## Be2CdZnO4 [P3m1]
DFT (PBEsol) results
remark: doubtful
m$_{h}$* (harmonic average over directions): 0.751 mₑ

## AlHg$_{2}$AgTe$_{4}$ [I$\bar{4}$2m, no. 121]
OFR2 results
m$_{h}$* (harmonic average over directions): 0.102 mₑ

## BaSr2O3 [Immm]
DFT (LDA) results
remark: doubtful
m$_{h}$* (harmonic average over directions): 0.846 mₑ

## Mg$_{7}$CaSe$_{8}$ [F$\bar{4}$3m, no. 216]
MS2 results
remark: doubtful
m$_{h}$* (harmonic average over directions): 0.967 mₑ

## Ba2ZrPbO6 [Fm-3m]
DFT (PBEsol) results
remark: doubtful
m$_{h}$* (harmonic average over directions): 1.242 mₑ

## CdZnGeSe4 [I-4]
DFT (r2SCAN) results
remark: doubtful
m$_{h}$* (harmonic average over directions): 0.351 mₑ

## AuLuO$_{2}$ [P6$_{3}$/mmc, no. 194]
DFT (r2SCAN) results
m$_{h}$* (harmonic average over directions): 0.708 mₑ

## Cd2Zn2S3Se [Pm]
DFT (PBEsol) results
m$_{h}$* (harmonic average over directions): 0.325 mₑ
G$_{Hill}$: 23.01 GPa
Young's modulus (Voigt–Reuss–Hill average): 61.78 GPa
Poisson's ratio (Voigt–Reuss–Hill average): 0.343
aggregate compressional wave velocity V$_{P}$: 4.441 km s⁻¹